PBEsol run on MgTiS3 (R-3, no. 148) finished: density = 2.991 g/cm³, mean distance to the nearest neighbour = 2.403 Å, lattice constant a = 6.160 Å, lattice constant c = 17.07 Å, mean distance from the S site to its 4 nearest neighbours = 2.488 Å
PET-MAD-S 1.6 (machine-learned potential) run on Al2PSb (P3m1, no. 156), 1 GPa finished: volume = 24.4 Å³ per atom
PBEsol run on HfSiC2 (P-4m2, no. 115), biaxially strained by +0.75% in the (001) plane finished: elastic constant C44 = 25.54 GPa, energy relative to the unstrained cell = 1.159 meV/atom, mean in-plane stress, positive in tension = 1.932 GPa, Poisson's ratio (Hill average) = 0.384, longitudinal speed of sound in a polycrystal = 5.559 km/s, transverse speed of sound in a polycrystal = 2.409 km/s
LDA run on δ-Pd2Al3 finished: density of states within about 0.2 eV of the Fermi level = 0.227 states/eV per atom
r²SCAN run on TaHfC2 (P-3m1) finished: phonon-limited resistivity at 300 K = 34.9 μΩ cm
WC run on TiMoN (P3m1, no. 156) finished: density of states within about 0.2 eV of the Fermi level = 0.400 states/eV per atom, mean Fermi velocity = 4.944 10⁵ m/s
mBJ run on tin(IV) oxide (I-42d, no. 122) (remark: doubtful) finished: hole mass (harmonic mean over directions) = 4.445 m_e
LDA run on KCuTe (P4/nmm) finished: calculated smallest direct gap = 0.630 eV
HSE06 run on YGaN2 (P-4m2, no. 115), 5 GPa finished: calculated smallest direct gap = 2.956 eV
PBE+D3 run on zinc-blende BP (F-43m), at 20 GPa finished: electron effective mass = 0.32 electron masses; vs observed: BP (zincblende, F-43m) at ambient pressure: electron mass = 0.67 m_e (300 K)
optB86b-vdW run on W2RhAl5 (P4/mmm) finished: calculated band gap = 0.00 eV
PBEsol run on RuWN (P4/nmm, no. 129), same cell size and shape as ZrWN finished: mean distance to the nearest neighbour = 2.070 Å, mean distance from the Ru site to its first shell of neighbours = 2.039 Å